r²SCAN run on NbIrNiAl (P42/mmc) finished: reflectance at 589 nm = 49.31 %, refractive index at 589 nm = 3.453, extinction coefficient at 589 nm = 2.724, refractive index at 193 nm = 1.596, extinction coefficient at 193 nm = 2.435
r²SCAN run on Ta2Nb2C5 (Cm), +2.4% biaxial strain in the (001) plane, other dimensions held finished: density of states within about 0.2 eV of the Fermi level = 0.359 states/eV per atom, energy relative to the unstrained cell = 26.19 meV/atom, mean in-plane stress, positive in tension = 13.69 GPa
SevenNet-0 (machine-learned potential) run on Zr4CuIn3 (P4/mmm), using the Zr4AuIn3 cell parameters finished: bulk modulus = 91 GPa
r²SCAN run on Fe4Ni3 (I4/mmm), under uniaxial strain of -2.4% in the [001] direction finished: lattice constant a = 2.514 Å, lattice constant c = 24.86 Å, density = 8.441 g/cm³, mean distance to the nearest neighbour = 2.476 Å, shortest distance from Ni to its first shell of neighbours = 2.454 Å, longest distance from Ni to its first shell of neighbours = 2.514 Å
HSE06 run on In3BP2Sb2 (Pm) (remark: doubtful: it includes the strain energy of another functional's geometry) finished: formation energy = 0.08 eV/atom
PET-OMat-S (machine-learned potential) run on ScInGaCoO6 (R3) finished: bulk modulus = 176 GPa
LDA run on HgCdSeTe (R3m) finished: formation energy = -0.29 eV/atom
PBEsol run on Ge7C (Pmm2) finished: calculated band gap = 0.00 eV
HISS run on TiNb2WCo2 (I4mm) finished: calculated band gap = 0.00 eV
rev-vdW-DF2 run on AsS2 (C2/m) finished: mean electron effective mass = 0.45 m_e
PBEsol run on ZrNi2In5 (I4/mmm) finished: formation energy = -0.23 eV/atom
PBEsol run on ZnAl2Te4 (P-42m) finished: bulk modulus = 38 GPa
PBEsol run on In2STe2 (Imm2) finished: elastic Debye temperature = 162.0 K
r2SCAN+rVV10 run on TiRuAl (Amm2), +3% uniaxial strain along [001], other dimensions held finished: density of states within about 0.4 eV of the Fermi level = 0.917 states/eV per atom
r²SCAN run on Cu2HgSiSe4 (I-42m) finished: formation energy = -0.35 eV/atom
LC-ωPBE run on Cd6TiO8 (Fm-3m) finished: calculated band gap = 6.87 eV